Simulation summary

baddeleyite-type HfO2, Zr dopant on a Hf site adjacent to an Al dopant on a Hf site (Zr_{Hf}–Al_{Hf}), charge -1, atom: Zr with 7 O at 2.04 to 2.33 Å, part of the defect; HSE06 ΔSCF on r2SCAN geometries (remark: such values missed their lab check, which had only other elements); ΔE_B(Zr 3d) relative to Zr_Hf (q = 0): -0.07 eV
ZrO2:La,V (3.12 and 3.12 cat%, respectively) in the monoclinic P21/c phase, stress-free, one quasi-random Zr30LaVO64 cell; PBEsol (remark: not checked against measurements); ΔE relative to the polar Pca2_1 phase: -37.9 meV per formula unit
SiO2(101) (α-cristobalite, 4.9 NH2 nm⁻²), surface N atom (bonded to 3 H and Si; donating an H bond to Br, donating an H bond to N; 0.1 Å below the adsorbate-free surface's top heavy atom) beside reacted HBr (split into Br (with no bond to the surface) and H (on N)), coverage 0.61 per nm²; HSE06 ΔSCF on r2SCAN+rVV10 geometries (remark: its lab check passed, but had no case like this; one of several forms of this termination; the surface is metastable, as it has a lower form; other products may be lower); binding energy E_b of the nitrogen 1s level with respect to the vacuum level of the surface without adsorbates (calibrated to one measured line): 404.96 eV
wurtzite ZnO (P63mc, #186), N dopant on an O site adjacent to an Ag dopant on a Zn site (N_{O}–Ag_{Zn}), charge +2, spin 1, about Cs symmetry, nucleus: O with 4 Zn at 1.91 to 2.06 Å, 4.68 Å from the atom with the most spin; r2SCAN on HSE06 geometries (remark: the sign means little, as η is near 1); nuclear quadrupole coupling constant of ¹⁷O: 1.27 MHz